First-principles data

α-cristobalite SiO2(101) with 4.9 single silanols per nm², O atom (bonded to O and Si of the surface) of reacted atomic O (turned into HO2 (with OH from the slab, on Si)), coverage 0.61 per nm² | r2SCAN ΔSCF on r2SCAN+rVV10 geometries (remark: not checked against measurements; other products may be lower; less sure, as electrons probably drifted into a level that the hole pulls down) | O 1s chemical shift referenced to the oxygen atom bonded to 2 H in the free H2O molecule -0.67 eV | screening term in ΔEB(O 1s) relative to O bound to 2 H in H2O(g) -2.48 eV
Mo–La pair (neutral atoms, isolated), lowest electronic state obtained, classical binary collision, repulsive part of the potential only, energy in the centre-of-mass frame | scalar-relativistic MP2 (remark: not checked against measurements; less sure, as one determinant describes the pair poorly; far from CCSD(T), as second order isn't enough) | diffusion cross-section Q⁽¹⁾ at E = 300 eV 3.46 Å² | diffusion cross-section Q⁽¹⁾ at E = 1000 eV 1.95 Å² | diffusion cross-section Q⁽¹⁾ at E = 3000 eV 1.06 Å²
O-site vacancy in an amorphous InGaZnO4 model cooled at 3 K/ps, realization no. 7 of the 168-atom cell, electron chemical potential at the CBM, atomic reference ½O2 | DD-PBE0 (remark: a learned potential made the glass; not checked against measurements) | min. E_f over sites (charge state +2) 3.53 eV | min. E_f over sites (charge state 0) 2.40 eV
α-germanium, Mn interstitial, atoms exchanged with reservoirs of the pure elements | r2SCAN with HSE06 band edges (remark: an unsure finite-size correction; a lower state may be missing; not checked against measurements) | formation energy with the Fermi level at midgap 2.03 eV | ground-state defect charge for EF − EV = Eg/2 1 e
AbA-BcB-AbA-stacked 3-layer WS2, site letters run upward, anions uppercase, external field D/ε0 measured along the upward normal, nuclei fixed, step = V_above − V_below in vacuum once the external field's own potential is taken out | DFT (LDA) (remark: not checked against measurements) | step in electrostatic potential at an applied E-field of 2 V nm⁻¹ 3104.9 mV
aqueous conversion of [MoCl(OH)5]²⁻ (octahedral, triplet) to [MoOCl(OH)3]²⁻ (trigonal bipyramidal, triplet), H₂O(l) used to balance the equation | ωB97M-V/SMD//B3LYP-D4 with no outer waters (remark: not checked against measurements) | change in standard Gibbs free energy at 25 °C 20.4 kJ/mol
OH-terminated amorphous HfO2 (6.7 OH nm⁻²), reaction O-H* + Hf(NMe2)4 → O-Hf(NMe2)3* + HNMe2 (Hf(NMe2)4 = tetrakis(dimethylamido)hafnium) at a full inhibitor layer of methanethiol (bound by MeSH + OH* → CH3S* + H2O; 3.3 per nm²), surface cell area 1.19 nm², p = 10 Pa | transition-state theory on rev-vdW-DF2//r2SCAN+rVV10 (remark: not checked against measurements; from a constrained structure, not a true saddle; one patch of a glass that a learned potential made; with estimated vibrations) | lg(r_net / s⁻¹) per site, competing pathways excluded, T = 150 °C 4.1 | lg(r_net / s⁻¹) per site, competing pathways excluded, T = 250 °C 3.4 | lg(r_net / s⁻¹) per site, competing pathways excluded, T = 350 °C 1.9
gas-phase dissociation MeOCH2CH2OMe → CH2OMe + CH2OMe, parent molecule: 1,2-dimethoxyethane | B2GP-PLYP-D3(BJ)//ωB97X-D3(BJ) (remark: not checked against measurements) | BDE(0 K) 3.38 eV
bare Ru(0001) versus amorphous Si2N2O with 1.7 NH2, 3.4 OH and 3.4 NH per nm², initial uptake of tricarbonyl(trimethylenemethane)ruthenium with no inhibitor, precursor partial pressure 10 Pa | transition-state theory on optB88-vdW//r2SCAN+rVV10 (no better than guessing on published processes) (remark: r2SCAN+rVV10 missed its lab check on sticking probabilities; first steps on ideal surfaces, not a film's selectivity; one patch of a glass that a learned potential made; the limits are for a further step that takes 1 s or no time; the slab has a lower form; this approach missed its lab check on selectivity; uptake on Ru(0001) may be too high) | lower limit of the common logarithm of the Ru(0001)-to-Si2N2O uptake-rate ratio at 150 °C 6.9 | lower limit of the common logarithm of the Ru(0001)-to-Si2N2O uptake-rate ratio at 250 °C 6.5 | lower limit of the common logarithm of the Ru(0001)-to-Si2N2O uptake-rate ratio at 350 °C 6.2 | upper limit of log10 of the uptake rate on Ru(0001) over that on Si2N2O at 150 °C 10.9 | upper limit of log10 of the uptake rate on Ru(0001) over that on Si2N2O at 250 °C 11.8 | upper limit of log10 of the uptake rate on Ru(0001) over that on Si2N2O at 350 °C 10.5
orthorhombic Pca21 HfO2 in which La atoms clustered next to one another take 12.5% of the metal sites and 3.12% of the O atoms are removed to balance the charge, stress-free Hf28La4O62 cell, monodomain, 1 = long axis, 3 = polarization direction with fluorite as the nonpolar reference | r2SCAN+rVV10 (remark: not checked against measurements; the polar phase is strongly distorted) | elastic modulus C11 338 GPa | elastic modulus C22 372 GPa | elastic modulus C33 379 GPa | elastic modulus C23 139 GPa | elastic modulus C13 125 GPa | elastic modulus C12 139 GPa
substrate-free Hf0.5Zr0.5O2 film 7 cation layers thick, cut parallel to the (100) plane of the antipolar Pbca crystal, clean slab, Hf and Zr on alternating planes, indexed to a 10.0 × 5.2 × 5.1 Å bulk cell | r2SCAN+rVV10 (remark: not checked against measurements) | surface stress σs parallel to the 5.06 Å side of the cell (+ tensile, − compressive) 0.80 N/m | in-plane surface stress normal to the 5.06 Å lattice vector (positive = tensile) 4.06 N/m | absolute value of the shear surface stress τxy with x parallel to the 5.06 Å lattice vector 3.12 N/m
an adlayer of NH on Ni-terminated δ-Ni2Si(100) (axes b < a < c), 1.05 nm² cell | optB88-vdW//rev-vdW-DF2 (remark: not checked against measurements; the surface itself rearranges) | mean formation energy per adsorbate at 11.5 per nm², against NH3(g) and H2(g) 0.34 eV | mean formation energy per adsorbate at 13.4 per nm², against NH3(g) and H2(g) 0.47 eV